First-principles data

B₆As [R3̄m, no. 166], Se incorporated on the As sublattice (Se_As), 1 in 4 by LDA (remark: doubtful: it includes the strain energy of another functional's geometry) → ΔE_sub 1.5 eV
TiSrGeO₅ [P2₁/c, no. 14], vanadium incorporated on the Ge sublattice, 1 in 4 by revPBE (remark: doubtful: it includes the strain energy of another functional's geometry) → ΔE_sub -2.5 eV
B₂AlAsSb₂ [P3m1, no. 156], Bi incorporated on the Sb sublattice (Bi_Sb) (4-fold site), 1 in 8 by LDA (remark: doubtful: it includes the strain energy of another functional's geometry) → ΔE_sub 0.8 eV
Ge₃Si₃N₈ [R3, no. 146], O incorporated on the N sublattice (O_N) (next to 3 Ge), 1 in 16 by LDA (remark: doubtful: it includes the strain energy of another functional's geometry) → ΔE_sub -0.2 eV
TiS3 [P21/m], P substituting for S (site 2 of 3), 1 in 24 by PET-MAD-S 1.6+D3(BJ) (machine-learned potential) → ΔE_sub 2.1 eV
CuGaTe2 [R3m], Mg substituting for Cu, 1 in 7 by PET-OMat-S (machine-learned potential) → ΔE_sub -1.0 eV
NbTaN₂ [P6̄m2, no. 187], Hf incorporated on the Ta sublattice (Hf_Ta), 1 in 9 by GGA-PBE (remark: doubtful: it includes the strain energy of another functional's geometry) → ΔE_sub -1.2 eV
MoWO₂S₂ [P6̄m2, no. 187], In incorporated on the Mo sublattice (In_Mo), under -1% of biaxial strain in the (0001) plane (on the ordered crystal's own axes), 1 in 4 by PBE+D3(BJ) → ΔE_sub 4.2 eV
Sc3InGa2N6 [Cm], Zn substituting for Ga (site 2 of 2), 1 in 4 by GGA-PBEsol → ΔE_sub 1.7 eV
vacancy-ordered double perovskite K2PtBr6 [Fm-3m], S substituting for Br, 1 in 24 by LDA → ΔE_sub 2.1 eV
MgGe₂Br₆ [P3̄m1, no. 164], Ga incorporated on the Ge sublattice (Ga_Ge), 1 in 8 by MACE-MPA-0 (machine-learned potential) (remark: doubtful: it includes the strain energy of another functional's geometry) → ΔE_sub -0.1 eV
AcN [P6₃mc, no. 186], C incorporated on the N sublattice (C_N), 1 in 24 by GGA-PBEsol → ΔE_sub 3.7 eV
TiCuAl3 [P3m1], Zn substituting for Cu, 1 in 6 by PET-MAD-S 1.6 (machine-learned potential) → ΔE_sub 0.3 eV
MgB₂TiO₆ [R3̄, no. 148], Bi incorporated on the Ti sublattice (Bi_Ti), 1 in 4 by LAK (remark: doubtful: it includes the strain energy of another functional's geometry) → ΔE_sub 7.4 eV
Al₂AsSb [R3m, no. 160], Ge incorporated on the Sb sublattice (Ge_Sb), 1 in 7 by PET-OMAD-S (machine-learned potential) → ΔE_sub 0.6 eV
defect chalcopyrite Ga₂HgS₄, In incorporated on the Hg sublattice (In_Hg), 1 in 5 by LDA (remark: doubtful: it includes the strain energy of another functional's geometry) → ΔE_sub 0.3 eV
HfZrS4 [P-3m1], Sb substituting for S (next to 3 Hf), 1 in 16 by PET-OMat-S+D3(BJ) (machine-learned potential) → ΔE_sub 3.3 eV
GaInAsSb [Pmm2, no. 25], Sn incorporated on the Ga sublattice (Sn_Ga), 1 in 8 by PET-OMat-S (machine-learned potential) → ΔE_sub 0.4 eV
α′-InAg₃ [Pm3̄m, no. 221], Zn incorporated on the In sublattice (Zn_In), 1 in 8 by GGA-PBEsol → ΔE_sub 0.1 eV
K₄Br₃Cl [Im3̄m, no. 229], O incorporated on the Br sublattice (O_Br), 1 in 12 by GGA-PBEsol → ΔE_sub 3.0 eV
zinc-blende GaAs, Te incorporated on the As sublattice (Te_As), 1 in 16 by r²SCAN (remark: doubtful: it includes the strain energy of another functional's geometry) → ΔE_sub 1.3 eV
Mg2SnSiN4 [I-4], Cu substituting for Mg (site 1 of 2), 1 in 8 by GGA-PBEsol → ΔE_sub 3.4 eV
NbTaLi₂O₆ [R3, no. 146], Pb incorporated on the Li sublattice (Pb_Li) (site 1 of 2), 1 in 8 by GGA-PBEsol (remark: doubtful: it includes the strain energy of another functional's geometry) → ΔE_sub 4.3 eV
Li2AgSn [F-43m], Au substituting for Ag, 1 in 8 by PW91 (remark: doubtful: it includes the strain energy of another functional's geometry) → ΔE_sub -0.6 eV